Computed values

r2SCAN meta-GGA gives AgMn2InS4 (I-42m) (at 300 K) a lattice thermal conductivity (a) of 2.4 W/(m K), a lattice thermal conductivity (b) of 2.4 W/(m K) and a lattice thermal conductivity (c) of 2.2 W/(m K).
HSE06 + spin-orbit coupling predicts that negative charge carriers (e⁻) in magnesium nickel hydride (#15) has a Seebeck coefficient at 600 K (doping 1e+18 per cm³) of -644 μV/K, a Seebeck coefficient at 600 K (doping 1e+19 per cm³) of -446 μV/K, a Seebeck coefficient at 600 K (doping 1e+20 per cm³) of -252 μV/K and a Seebeck coefficient at 600 K (doping 1e+21 per cm³) of -98 μV/K.
r2SCAN meta-GGA gives Ga₇BN₈ (#8) (600 K) a cubic forces at classical thermal displacements percent of harmonic of 18 and a four phonon percent of heat carrying phonons scattering of 6.
r2SCAN meta-GGA predicts that Ba₄Ta₂WO₁₂ (#160) has an isochoric specific heat at 298 K of 0.295 J/(g K).